Computed values

crystal; space group; case; method; remark; ΔE_sub [eV]
tetragonal ScPt6Zn; P4/mmm; Mg_Zn, sublattice concentration 1/4; PET-MAD-S 1.6 (machine-learned potential); -; -0.95
Mo4Ge3Si5; P4mm; Nb substituting for Mo (site 4 of 4), 1 in 16; r²SCAN+D3(BJ)-ATM; -; -0.04
L12 TaRh3; Pm-3m; Bi substituting for Ta, 1 in 8; rMS-RPBEl; doubtful: it includes the strain energy of another functional's geometry; 2.63
A15 Nb3In; -; Pb_In, sublattice concentration 1/8; r²SCAN; -; 0.34
monoclinic Sc4Al3N7; Cm; S_N (site 4 of 7), sublattice concentration 1/21; r²SCAN; doubtful; 2.39
Cd2Hg2ZnS5; F222; Li substituting for Hg, 1 in 6; MACE-MPA-0+D3(BJ) (machine-learned potential); -; -1.63
trigonal Al2BP2As; P3m1; Sb_As (next to 4 Al), sublattice concentration 1/8; SCAN+rVV10; doubtful: it includes the strain energy of another functional's geometry; 1.82
1T-TiS2; P-3m1; Si_S, sublattice concentration 1/18; r²SCAN+rVV10; -; 3.77
rhombohedral Zr6CI12; R-3; Cl_I (3-fold site), sublattice concentration 1/24; HSE; doubtful: it includes the strain energy of another functional's geometry; -0.92
Cs2PbO2; P-1; K substituting for Cs (site 3 of 4), 1 in 16; GGA-PBEsol; -; 0.08
hexagonal ZnTe; P6_422; C_Zn, sublattice concentration 1/12; r²SCAN+rVV10; -; 5.66
monoclinic Ca2Pt2In3Ga; Cm; Hf_Ca (next to 3 Ga, 7 In and 3 Pt), sublattice concentration 1/8; GGA-PBEsol; -; 1.07
trigonal Ba3LaTa2O9; P-3m1; Sb_Ta, sublattice concentration 1/6; HSE; -; 2.61
rhombohedral Ba3Ag2; R-3; Cs_Ba (14-fold site), sublattice concentration 1/18; r²SCAN; -; 0.67
trigonal Ta2Pt2Se5Te3; P3m1; P_Se (site 5 of 5), sublattice concentration 1/20; rVV10; -; 0.39
monoclinic Sn3O4; P2_1/c; Tl_Sn (3-fold site), sublattice concentration 1/12; PET-OMat-S (machine-learned potential); doubtful: it includes the strain energy of another functional's geometry; 1.81